Cu2ZnSnTe3Se (space group Cm) was studied in PBEsol with ACBN0's U's, where its bandgap calculated with ACBN0 equals 0.00 eV.

AgZn2InS4 (space group I-42m, #121) was studied in PBEsol with ACBN0's U's, where its bandgap calculated with ACBN0 equals 1.75 eV. In the lab, Ag0.5In0.5ZnS2 (alloy) shows an optical gap of 1.95 eV (solid solution of ZnS and AgInS2).